DFT results

ordered Mg0.25Hg0.75S (space group I-42m) by G0W0 from r2SCAN -> calculated excess of the least direct gap over the band gap by G0W0, before the exciton 0.00 eV
ZrGeSb (space group P4/nmm), spin-orbit: if heavy by the bands' velocities (r2SCAN, with PBEsol's spin-orbit correction) -> plasma energy in r2SCAN, with any correction for spin-orbit coupling 4.33 eV
ordered Tl3Te1.5S0.5 (space group C2/m), (001)-oriented surface by r2SCAN+rVV10 -> ionization potential 4.19 eV
ordered GaSb0.125As0.875 (space group F-43m), temperature: 300, mass of: Sb, mass: 74.9 by Boltzmann equation in r2SCAN, with Sb's mass set to 74.9 -> share of the heat-carrying phonons' scattering that is by four-phonon collisions at 300 K by the Boltzmann equation in r2SCAN, with one element's mass changed 8.8 %, free path beyond which half of the heat is carried at 300 K by the Boltzmann equation in r2SCAN, with one element's mass changed 167.1 nm, lattice thermal conductivity along a at 300 K by the Boltzmann equation in r2SCAN, with one element's mass changed 29.80 W/(m K), lattice thermal conductivity along b at 300 K by the Boltzmann equation in r2SCAN, with one element's mass changed 29.80 W/(m K), lattice thermal conductivity along c at 300 K by the Boltzmann equation in r2SCAN, with one element's mass changed 29.80 W/(m K)